Q: What does DFT (LDA) give for SnHf₂S₄Se₂ (P3m1, trigonal)?
A: The calculated minimum direct band gap is 1.204 eV.

Task: estimate the DFT (LDA) result for InAlCl6 (C2).
Answer: calculated minimum direct band gap 3.755 eV

Task: estimate the HSE06+D3 result for C₁₂H₁₀I₂ZnN₂O₄ (P1̄, triclinic).
Answer: calculated minimum direct band gap 2.580 eV

Q: What does vdW-DF3-opt2 give for Ga₄BPAs₄ (Imm2, orthorhombic) (under biaxial strain of +2% in the (100) plane, other dimensions fixed) (remark: doubtful: the gap is so narrow that the bands may be crossed or inverted)?
A: The calculated minimum direct band gap is 0.062 eV.